Ru2PtNiAl4 in P4/mmm, (110) surface plane, 6.4 Å film | DFT (PBEsol) | surface energy σ: 2.09 J/m²
half-Heusler NbCoGe, (110) surface plane, 18.0 Å film | DFT (PBEsol) | surface energy σ: 2.73 J/m²
In2SnS in I-42d, (110) surface plane, 8.8 Å film | MS0 (remark: doubtful: it includes the strain energy of another functional's geometry) | surface energy σ: 0.39 J/m²
NH4At in P-43m, (110) surface plane, 9.2 Å film | DFT (PBEsol) | surface energy σ: 0.15 J/m²
TiSnS4 in P21/c, (001) surface plane, 9.1 Å film | HSE06 hybrid DFT (remark: doubtful: it includes the strain energy of another functional's geometry) | surface energy σ: -0.39 J/m²
Au2Cu in P-62m, (10-10) surface plane, 13.0 Å film | PET-OMat-S (machine-learned potential) | surface energy σ: 0.94 J/m²
CdIn4As4Se in R3m, (11-20) surface plane, 8.6 Å film | SOGGA | surface energy σ: 0.50 J/m²
ScTiIr in P-62m, (10-10) surface plane, 3.8 Å film | HSE06 hybrid DFT (remark: doubtful: it includes the strain energy of another functional's geometry) | surface energy σ: 2.03 J/m²
Ba2TaS2Se2 in I4/mmm, (100) surface plane, 7.2 Å film | rev-vdW-DF2 (remark: doubtful: it includes the strain energy of another functional's geometry) | surface energy σ: 0.73 J/m²
Zr2TiNbN4 in P4mm, (110) surface, 4.4 Å film | r2SCAN+SOC (remark: doubtful: it includes the strain energy of another functional's geometry) | surface energy σ: 1.43 J/m²
Sr2GaSbP in P21/m, (100) surface plane, 7.0 Å film | r2SCAN+SOC (remark: doubtful: it includes the strain energy of another functional's geometry) | surface energy σ: 0.35 J/m²
Y4ZnGa3 in Imm2, (100) surface, 4.0 Å film | r2SCAN+rVV10 | surface energy σ: 1.40 J/m²